r2SCAN run on bare Si0.5Ge0.5(100), with buckled dimers (p(2×2)), recoil ejection of Ge from the surface, kick along the outward normal to the Ge atom, which has 3 Ge-Ge and 1 Ge-Si bonds to the surface and lies 1.50 Å below the highest atom, 1.22 nm² cell at 0 K (remark: not checked against measurements) finished: frozen-atom removal energy (to take neutral Ge far away with every atom frozen) = 6.74 eV
r2SCAN run on monolayer of MoS2, then modified (S replaced by F: 8.6 per nm²), recoil ejection of MoF from the surface, kick along the outward normal to the group MoF as a whole with ligands that it shared with its neighbours, which has 3 Mo-S, 2 Mo-F and 2 F-Mo bonds to the surface and whose Mo lies 1.90 Å below the highest atom, 1.40 nm² cell at 0 K (remark: not checked against measurements) finished: frozen-atom removal energy (to take neutral MoF far away with every atom frozen) = 9.60 eV
r²SCAN+rVV10 on r²SCAN geometries run on initially bare Ru(0001), then modified (added F: 1.3 per nm²), recoil ejection of F from the surface, kick along the outward normal to the F atom, which has 3 F-Ru bonds to the surface and is outermost, 0.76 nm² cell at 0 K (remark: the same calculation in r2SCAN missed its lab check on differences between elements' cohesive energies) finished: frozen-atom removal energy (to take neutral F far away with every atom frozen) = 4.26 eV
r2SCAN run on HF-modified (3.4 nm⁻²) reconstructed a-InGaZnO4 surface with OH, recoil ejection of Zn from the surface, 0 K, 1.16 nm² cell, Zn kicked outward along the normal, 3 Zn-O and 1 Zn-F bonds to the surface, 1.29 Å below the topmost atom (remark: not checked against measurements; a learned potential made the glass) finished: frozen-atom removal energy (to take neutral Zn far away with every atom frozen) = 8.81 eV
r²SCAN+rVV10 on r²SCAN geometries run on rearranged form of fluorinated wurtzite ZnO(10-10), with F, recoil ejection of O from the surface, kick 25° from the outward normal at a random open azimuth to the O atom, which has 3 O-Zn bonds to the surface and lies 1.73 Å below the highest atom, 1.34 nm² cell at 0 K (remark: not checked against measurements) finished: frozen-atom removal energy (to take neutral O far away with every atom frozen) = 6.77 eV
r2SCAN run on chlorine-modified monoclinic HfO2(-111) (formerly bare, O substituted by 2 Cl, 3.1 per nm²), recoil ejection of HfCl from the surface, outward normal kick, whole HfCl moiety with shared ligands, anchored by 4 Hf-O, 1 Hf-Cl and 1 Cl-Hf bonds, Hf 2.33 Å below the highest atom, 1.31 nm² cell, 0 K (remark: not checked against measurements) finished: frozen-atom removal energy (to take neutral HfCl far away with every atom frozen) = 19.80 eV
PBEsol on r²SCAN geometries run on bare α-Al2O3(0001), recoil ejection of Al from the surface, kick 50° from the outward normal at a random open azimuth to the Al atom, which has 3 Al-O bonds to the surface and is outermost, 1.37 nm² cell at 0 K (remark: not checked against measurements) finished: frozen-atom removal energy (to take neutral Al far away with every atom frozen) = 14.70 eV
PBEsol on r²SCAN geometries run on p(2×2)-reconstructed Ge(100) slab (initially adsorbate-free, tilted dimers) with Br added at a surface density of 3.1 nm⁻², recoil ejection of Br from the surface, primary knock-on atom Br in the topmost position, 1 Br–Ge bond to the slab, directed along the normal toward vacuum, 1.28 nm² cell, 0 K (remark: the same calculation in r2SCAN missed its lab check on differences between elements' cohesive energies) finished: frozen-atom removal energy (to take neutral Br far away with every atom frozen) = 3.39 eV
r²SCAN+rVV10 on r²SCAN geometries run on molybdenum (110) (clean starting surface, added nitrogen coverage 1.2 nm⁻²), recoil ejection of Mo from the surface, Mo given momentum along the outward surface normal, 10 Mo-Mo and 1 Mo-N bonds to the rest of the surface, Δz = 1.10 Å below the highest atom, 0.84 nm² cell, 0 K (remark: the same calculation in r2SCAN missed its lab check on differences between elements' cohesive energies) finished: frozen-atom removal energy (to take neutral Mo far away with every atom frozen) = 7.56 eV
r²SCAN+rVV10 on r²SCAN geometries run on initially bare Al(110), then modified (added F: 2.2 per nm²), recoil ejection of F from the surface, kick along the outward normal to the F atom, which has 1 F-Al bond to the surface and is outermost, 0.90 nm² cell at 0 K (remark: the same calculation in r2SCAN missed its lab check on differences between elements' cohesive energies) finished: frozen-atom removal energy (to take neutral F far away with every atom frozen) = 5.51 eV
r²SCAN+rVV10 on r²SCAN geometries run on α-cristobalite SiO2(101) with 4.9 nm⁻² of single (non-geminal) silanols and 0.6 nm⁻² of added HCl, recoil ejection of SiCl from the surface, recoil group: whole SiCl, direction: outward normal, Si-O bonds to surface: 3, depth of group's Si below highest atom: 3.51 Å, cell: 1.63 nm², temperature: 0 K (remark: not checked against measurements) finished: frozen-atom removal energy (to take neutral SiCl far away with every atom frozen) = 16.14 eV
r2SCAN run on Si(111), with one H on each top Si atom, then modified (added HF: 2.6 per nm²), recoil ejection of Si2HF3 from the surface, kick along the outward normal to the group Si2HF3 as a whole, which has 2 Si-Si bonds to the surface and whose Si lies 2.96 Å below the highest atom, 1.15 nm² cell at 0 K (remark: this method missed its lab check on differences between elements' cohesive energies) finished: frozen-atom removal energy (to take neutral Si2HF3 far away with every atom frozen) = 5.04 eV
PBEsol on r²SCAN geometries run on NH2- and NH-terminated a-Si3N4 (rearranged structure), recoil ejection of N from the surface, N recoil perpendicular to and away from the surface, site 2.80 Å below the outermost atom, 3 N–Si surface bonds, cell area 1.16 nm², 0 K (remark: not checked against measurements; a learned potential made the glass) finished: frozen-atom removal energy (to take neutral N far away with every atom frozen) = 10.11 eV
r2SCAN run on rearranged form of bare β-Ga2O3(010), recoil ejection of Ga from the surface, kick 25° from the outward normal at a random open azimuth to the Ga atom, which has 4 Ga-O bonds to the surface and lies 0.29 Å below the highest atom, 1.37 nm² cell at 0 K (remark: not checked against measurements) finished: frozen-atom removal energy (to take neutral Ga far away with every atom frozen) = 11.19 eV
PBEsol on r²SCAN geometries run on clean In0.5Ga0.5As(110) surface, recoil ejection of Ga from the surface, recoil of an Ga lying 0.84 Å below the topmost atom (3 Ga-As bonds to the surface) at 50° to the outward normal, random open azimuth, 1.46 nm² supercell at 0 K (remark: not checked against measurements) finished: frozen-atom removal energy (to take neutral Ga far away with every atom frozen) = 6.08 eV
HSE06 on r²SCAN geometries run on surface-fluorinated monoclinic ZrO2(-111) (F areal density 18.0 nm⁻²), recoil ejection of O from the surface, recoil of an O lying 1.89 Å below the topmost atom (3 O-Zr bonds to the surface) at 50° to the outward normal, random open azimuth, 1.33 nm² supercell at 0 K (remark: not checked against measurements) finished: frozen-atom removal energy (to take neutral O far away with every atom frozen) = 9.22 eV
PBEsol on r²SCAN geometries run on initially bare TiN(100), then modified (added O: 22.4 per nm²), recoil ejection of Ti from the surface, kick along the outward normal to the Ti atom, which has 5 Ti-O bonds to the surface and lies 2.15 Å below the highest atom, 0.71 nm² cell at 0 K (remark: not checked against measurements; the free atom's calculated spin isn't the real one's) finished: frozen-atom removal energy (to take neutral Ti far away with every atom frozen) = 15.18 eV
RPBE on r²SCAN geometries run on OH,H-passivated GaAs(110) (1 OH per outermost Ga, 1 H per outermost As), recoil ejection of OH from the surface, OH with 1 O-Ga bond to the surface given a translational kick straight out along the normal, its O starting 0.49 Å under the highest atom, in a 1.35 nm² cell at 0 K (remark: not checked against measurements) finished: frozen-atom removal energy (to take neutral OH far away with every atom frozen) = 3.96 eV
PBEsol on r²SCAN geometries run on clean (0001) surface of cobalt, recoil ejection of Co from the surface, topmost Co atom kicked along the outward surface normal, bonded by 9 Co-Co bonds, 0.63 nm² supercell, T = 0 K (remark: the same calculation in r2SCAN missed its lab check on differences between elements' cohesive energies) finished: frozen-atom removal energy (to take neutral Co far away with every atom frozen) = 7.31 eV
RPBE on r²SCAN geometries run on initially bare W(110), then modified (added O: 3.5 per nm²), recoil ejection of W from the surface, kick along the outward normal to the W atom, which has 10 W-W and 1 W-O bonds to the surface and lies 1.15 Å below the highest atom, 0.85 nm² cell at 0 K (remark: the same calculation in r2SCAN missed its lab check on differences between elements' cohesive energies; the free atom's calculated spin isn't the real one's) finished: frozen-atom removal energy (to take neutral W far away with every atom frozen) = 9.77 eV
r2SCAN run on AlN(0001), with NH2 on three in four of the top Al atoms and NH3 on the rest, then modified (NH2 replaced by Cl: 1.0 per nm²), recoil ejection of Cl from the surface, Cl bonded to 1 surface Al atom and 0.22 Å lower than the highest atom, initial velocity along the outward normal, 1.00 nm² supercell, T = 0 K (remark: not checked against measurements) finished: frozen-atom removal energy (to take neutral Cl far away with every atom frozen) = 5.34 eV
r²SCAN+rVV10 on r²SCAN geometries run on initially bare Cu(111), then modified (added O: 9.1 per nm²), recoil ejection of O from the surface, kick along the outward normal to the O atom, which has 3 O-Cu bonds to the surface and is outermost, 0.66 nm² cell at 0 K (remark: the same calculation in r2SCAN missed its lab check on differences between elements' cohesive energies) finished: frozen-atom removal energy (to take neutral O far away with every atom frozen) = 6.45 eV
r2SCAN run on hydroxylated MgO(111), with 13.1 bridging OH per nm², recoil ejection of Mg from the surface, Mg recoil perpendicular to and away from the surface, site 2.02 Å below the outermost atom, 6 Mg–O surface bonds, cell area 0.91 nm², 0 K (remark: not checked against measurements) finished: frozen-atom removal energy (to take neutral Mg far away with every atom frozen) = 12.16 eV